ordered ZnSi₀.₅Ge₀.₅Se₃ (space group No. 146), +1.5% axial strain in the [0001] direction | r2SCAN+D3(BJ) (remark: without LO-TO splitting) | highest optical phonon frequency at Γ 361 cm⁻¹
Al2C (space group P63/mmc) | rev-vdW-DF2 (remark: without LO-TO splitting) | highest optical phonon frequency at Γ 655 cm⁻¹
TaNbSiGe (space group Pmm2) | PET-MAD-S 1.6 (machine-learned potential) (remark: without LO-TO splitting) | highest optical phonon frequency at Γ 357 cm⁻¹
ScPb (space group No. 63) | N12 (remark: without LO-TO splitting) | highest optical phonon frequency at Γ 206 cm⁻¹
ReB2-type RuB2 (space group P63/mmc), +2% uniaxial strain along [0001] | DFT (PBEsol) (remark: without LO-TO splitting) | highest optical phonon frequency at Γ 684 cm⁻¹
ZnTlAlSe₃Te (space group No. 1) | DFT (r2SCAN) (remark: without LO-TO splitting) | highest optical phonon frequency at Γ 349 cm⁻¹
Fr₂ZnF₅ (space group No. 123), +2% axial strain in the [110] direction | hybrid DFT (HSE06) (remark: without LO-TO splitting) | highest optical phonon frequency at Γ 471 cm⁻¹
ordered NaMgP₀.₅As₀.₅ (space group No. 99) | DFT (PBEsol) (remark: without LO-TO splitting) | highest optical phonon frequency at Γ 338 cm⁻¹
TiHg₂Cu₃ (space group No. 164) | hybrid DFT (HSE06) (remark: without LO-TO splitting) | highest optical phonon frequency at Γ 224 cm⁻¹
LiCuHgSnS₄ (space group No. 82) | DFT (PBEsol) (remark: without LO-TO splitting) | highest optical phonon frequency at Γ 383 cm⁻¹
MgBeGe₂As₄ (space group No. 82) | SOGGA11 (remark: without LO-TO splitting) | highest optical phonon frequency at Γ 489 cm⁻¹
Sc₂Ge₂Se₇ (space group No. 12) | MACE-MPA-0 (machine-learned potential) (remark: without LO-TO splitting) | highest optical phonon frequency at Γ 207 cm⁻¹
CaCrO₄ (space group No. 141), at p = 2.5 GPa | DFT (PBEsol) (remark: without LO-TO splitting) | highest optical phonon frequency at Γ 956 cm⁻¹
R-Nb₂O₅, -1% axial strain in the [010] direction | DFT (r2SCAN) (remark: without LO-TO splitting) | highest optical phonon frequency at Γ 829 cm⁻¹; vs experiment: unstrained Nb2O5 (N, C2/m): highest zone-centre phonon = 995 cm⁻¹ (298 K)
C₂BrNO (space group No. 2), at p = 3 GPa | SevenNet-l3i5+D3(BJ) (machine-learned potential) (remark: without LO-TO splitting) | highest optical phonon frequency at Γ 2260 cm⁻¹
RbGaTe₂ (space group No. 140) | rVV10 (remark: without LO-TO splitting) | highest optical phonon frequency at Γ 207 cm⁻¹
La₃SbTe₂ (space group No. 71) | PET-OMAD-S (machine-learned potential) (remark: without LO-TO splitting) | highest optical phonon frequency at Γ 140 cm⁻¹
YSc2InN4 (space group Pmmm) | DFT (PBEsol) (remark: without LO-TO splitting) | highest optical phonon frequency at Γ 606 cm⁻¹
TaAsO₅ (space group No. 129), -3.6% axial strain in the [110] direction | DFT (PBEsol) (remark: without LO-TO splitting) | highest optical phonon frequency at Γ 1005 cm⁻¹
Mg₂PbSiPAs₃ (space group No. 1) | PET-OMAD-S (machine-learned potential) (remark: without LO-TO splitting) | highest optical phonon frequency at Γ 436 cm⁻¹
InGaTe (space group No. 156), +1% axial strain in the [0001] direction | DFT (PBEsol) (remark: without LO-TO splitting) | highest optical phonon frequency at Γ 139 cm⁻¹
Ti2SiN (space group R-3m) | DFT (LDA) (remark: without LO-TO splitting) | highest optical phonon frequency at Γ 642 cm⁻¹
TiZn₂Sb (space group No. 123) | PET-OMAD-S (machine-learned potential) (remark: without LO-TO splitting) | highest optical phonon frequency at Γ 237 cm⁻¹
ordered Ga₀.₇₅Al₀.₂₅P₀.₂₅As₀.₇₅ (space group No. 156), biaxial ε∥ = +1%, (0001) plane | GFN1-xTB (tight binding) (remark: without LO-TO splitting) | highest optical phonon frequency at Γ 335 cm⁻¹